Computed values

Formula; Space group; System; Method; Work function φ [eV]
(111) YHf2Au7 surface; P4/mmm; -; DFT (r2SCAN); 4.15
PdSn2; Fm-3m; (331) surface; DFT (r2SCAN); 4.39
Ti2TaC2As2; P-3m1; (0001) surface; DFT (r2SCAN); 5.51
(311) Sc2ZrGe3 surface; Cmcm; -; DFT (r2SCAN); 4.13